Computed values

Compound  Case  Functional  Remark  Result
2H-aluminum nitride  As dopant on an Al site, charge +1, spin 1/2, about Cs symmetry, nucleus: N with 3 Al at 1.90 to 1.94 Å and 1 As at 1.94 Å, 3.32 Å from the atom with the most spin, mean of 2 alike  DD-PBE0 on HSE06 geometries  this charge is never the stable one  a_iso(¹⁴N) 56.8 MHz; dipolar hyperfine coupling T of ¹⁴N (A∥ = A_iso + 2T) 7.78 MHz; ¹⁴N NQCC 2.44 MHz; atomic spin population (Voronoi partitioning) 0.157 electrons
beta-silicon nitride  Y dopant on a Si site, charge -2, spin 1/2, about Cs symmetry, nucleus: N with 3 Si at 1.71 to 1.76 Å, 3.25 Å from the atom with the most spin  hybrid DFT (HSE06)  this charge is never the stable one  a_iso(¹⁴N) 49.6 MHz; dipolar hyperfine coupling T of ¹⁴N (A∥ = A_iso + 2T) 2.04 MHz; ¹⁴N NQCC -1.95 MHz; η_EFG 0.23; atomic spin population (Voronoi partitioning) 0.077 electrons; s-orbital spin population in the atom's PAW sphere 0.015 electrons
wurtzite gallium nitride  N interstitial, charge 0, spin 1/2, about Cs symmetry, nucleus: N with 1 N at 1.34 Å and 2 Ga at 1.89 Å, part of the defect, 1.34 Å from the atom with the most spin  DD-PBE0 on HSE06 geometries  -  a_iso(¹⁴N) 2.44 MHz; dipolar hyperfine coupling T of ¹⁴N (A∥ = A_iso + 2T) 12.0 MHz; ¹⁴N NQCC -5.21 MHz; atomic spin population (Voronoi partitioning) 0.201 electrons
sinoite (disilicon dinitride oxide)  P dopant on a Si site, charge 0, spin 1/2, about C1 symmetry, nucleus: N with 2 Si at 1.71 Å and 1 P at 1.81 Å, 1.81 Å from the atom with the most spin  PBEsol on HSE06 geometries  this charge is never the stable one  a_iso(¹⁴N) 76.1 MHz; dipolar hyperfine coupling T of ¹⁴N (A∥ = A_iso + 2T) 9.33 MHz; ¹⁴N NQCC -2.33 MHz; atomic spin population (Voronoi partitioning) 0.203 electrons